First-principles data

PBEsol run on hexagonal InP3Sb2 [P-6m2], (11-20)-oriented surface, 9.2 Å film finished: work function Φ = 4.4 eV
PBE run on rhombohedral ordered PbS0.5Se0.5 [R-3m], (11-20)-oriented surface, 6.4 Å film finished: work function Φ = 4.2 eV
revPBE+D3(BJ) run on β-brass (CuZn) [Pm-3m], (110)-oriented surface, 6.3 Å film finished: work function Φ = 4.5 eV
PBE+D3(BJ) run on trigonal AsIRh [P3m1], nanosheet, 3 layers (remark: doubtful) finished: work function Φ = 4.6 eV
RPBE run on tetragonal MgMnN2 [I-42d], (110)-oriented surface, 8.0 Å film (remark: doubtful) finished: work function Φ = 3.5 eV
LDA run on NbP [I41md], (110) surface, 5.9 Å film finished: work function Φ = 4.1 eV
PBEsol run on cubic Co3Fe [Pm-3m], (111)-oriented surface, 6.0 Å film finished: work function Φ = 5.2 eV
PBE+D3(BJ) run on orthorhombic copper germanium selenide, (100)-oriented surface, 6.1 Å film finished: work function Φ = 5.1 eV
PBE run on monoclinic ClNOs2P2 [Pc], (010)-oriented surface, 16.8 Å film finished: work function Φ = 5.1 eV
LDA run on Ba2Ag2CS [P-6m2], (11-20) surface, 8.5 Å film finished: work function Φ = 3.4 eV
PBE run on ZrTaC2 [R-3m], (11-20) surface, 8.0 Å film finished: work function Φ = 3.6 eV
PBEsol run on trigonal COW2 [P3m1], (11-20)-oriented surface, 8.8 Å film finished: work function Φ = 4.6 eV
PBEsol+SOC run on CaF2-type platinum dialuminide, (111)-oriented surface, 6.8 Å film finished: work function Φ = 4.2 eV
PBE run on orthorhombic C3Ta2Ti [Immm], (001)-oriented surface, 18.8 Å film finished: work function Φ = 4.0 eV
r2SCAN run on ZrTi7N4 [Amm2], (010) surface, 3.5 Å film finished: work function Φ = 3.7 eV
PBEsol run on tetragonal AgMg2 [I4/mmm], (001)-oriented surface, 5.0 Å film (remark: doubtful: the k-mesh, or the interpolation on it, may be too coarse) finished: work function Φ = 3.5 eV